DFT results

When a nanosheet of CoNiBr4 in C2/m, no. 12 (1 layer thick) is calculated with LDA, the maximum site-projected spin moment is 2.275 Bohr magnetons.
We ran PBEsol on the WZ aluminum arsenide(10-10) surface (17.4-Å-thick slab) and found that its computed band gap is 1.47 eV. When bulk AlAs (F-43m) is measured, the band gap is 2.16 eV (approximate).
We ran PBE on the wurtzite copper(I) iodide(10-10) surface (11.1-Å-thick slab) and found that its average nearest-neighbour interatomic distance is 2.585 angstrom, its film thickness (nucleus to nucleus) is 8.971 angstrom and its closest atom–atom distance is 2.521 angstrom.
We ran PBE on I replacing S (I(S)) (next to 6 Pb) in Pb3SnS4 in P4/mmm, no. 123 (25% I substitution) and found that its cell parameter a is 4.402 angstrom, its cell parameter along the c axis is 12.38 angstrom, its average distance from the dopant site to its 6 nearest neighbors is 3.215 angstrom and its ΔV/V (per-atom volumes) is 12.68 %.
When HfZrC2 in P4/nmm, no. 129 is calculated with PBEsol, the cell parameter a is 3.280 angstrom and the cell parameter along the c axis is 9.276 angstrom.
We ran LDA on FeMnSSe in R3m, no. 160 and found that its electronic DOS in a window of about ±0.2 eV centered on the Fermi energy is 0.645 states/eV per atom, its Fermi-surface average of vF is 2.795 10⁵ m/s, its spin polarization near the Fermi level is 21.96 % and its maximum site-projected spin moment is 3.249 Bohr magnetons.
We ran PBE on a neutral Ni vacancy (site 1 of 3) in PtNi3Si4 in Pmc21 (32-atom cell) and found that its average outward displacement of the defect's nearest neighbors is -0.133 angstrom and its maximum atomic displacement in the host lattice is 0.258 angstrom.
When a neutral O vacancy in MgZnO2 in R-3m (28-atom cell, from the pure elements) is calculated with PBE+D3 (remark: doubtful: it includes the strain energy of another functional's geometry), the formation energy E_f is 5.45 eV.